Q: What does PET-OMAD-S+D3(BJ) (machine-learned potential) give for Zn2SSe (P3m1)?
A: The atomic volume is 20.1 A^3/atom.